Calculated properties

According to LAK on r2SCAN geometries, Ce_Zn-doped Zn2SnO4 (P4122) at 6.25% site fraction, 1.5×10²¹ Ce/cm³ (ordered array of neutral impurities, 4 nearest-neighbor O, pure host's r2SCAN lattice, local symmetry 2, spin-orbit coupling neglected) (remark: not checked against measurements) has a Ce-projected weight of the conduction-band edge of 1.2 % and an energy of the minority-spin conduction band edge relative to the majority-spin edge of 0.012 eV.